[GGA-PBE] Cd2 S1 Se1 (P3m1, #156): computed E_gap = 0.79 eV
[GGA-PBE] Ca1 O6 Sr1 Ta1 V1 (Pmmm, #47): theoretical density = 6.034 g cm⁻³, average nearest-neighbor distance = 2.142 Å, lattice constant a = 3.964 Å, unit-cell parameter b = 5.601 Å, c-axis lattice parameter = 5.647 Å, average distance between Sr and its 12 nearest neighbours = 2.818 Å
[PET-OMat-S+D3(BJ) (machine-learned potential)] Al5 N1 P4 (Imm2, #44): cell volume per atom = 17.8 Å3/atom
[r²SCAN] Au5Ag (C2/m), (110) surface, 5.4 Å film: electron work function = 4.95 eV
[GGA-PBEsol] pyrochlore Cd₂Ta₂O₇, neutral O vacancy (4-fold site), 44-atom cell: computed largest gap near EF = 0.907 eV, computed energy separation between the highest filled and lowest empty states = 0.907 eV [measured: undoped Cd2Ta2O7 (Fd-3m): band gap = 3.35 eV]
[PET-MAD-S 1.6+D3(BJ) (machine-learned potential)] S7 Sb8 Se2 Te3 (Pm, #6): bulk modulus B0 = 24 GPa
[GGA-PBEsol] tantalum molybdenum nitride (TaMoN) (P4/nmm, #129), (100) face, 6.1 Å film: average nearest-neighbor distance = 2.084 Å, height difference between the highest and lowest nuclei in the film = 4.619 Å, minimum distance between any two atoms = 2.003 Å
[GGA-PBEsol] potassium iron arsenide (KFe₂As₂) (I4/mmm, #139), (101) face, 3.6 Å film: N(E) within ~0.2 eV of EF = 0.630 states/eV per atom, spin polarization ratio near the Fermi energy = -73.84 %, maximum local spin moment = 2.070 Bohr magnetons
[DFT-LDA] hcp Ni (P6₃/mmc, #194), (0001) face, 16.1 Å film: specific surface energy = 2.41 J m-2 [measured: Ni (Fm-3m): mean surface energy = 1.86 J/m²]
[PBE+D3(BJ)] CdCl2 (R-3m), sheet, 3 layers: ionization energy = 7.96 eV
[GGA-PBE] wurtzite InSb (P6₃mc, #186), (11-20) face, 9.2 Å film: computed E_gap = 1.04 eV [measured: bulk InSb (sphalerite, F-43m): band gap = 0.17 eV (300 K, direct)]
[GGA-PBE] Ge2 O8 Si1 Sn1 (P1, #1) (remark: doubtful): direction-averaged hole mass mh (harmonic mean) = 7.869 m_e